DFT (PBEsol) predicts that ordered In0.75Ga0.25N (No. 6) (+3.6% [010]/[100] shear strain) (remark: without LO-TO splitting) has a highest-frequency Γ mode without LO–TO splitting of 610 cm^-1.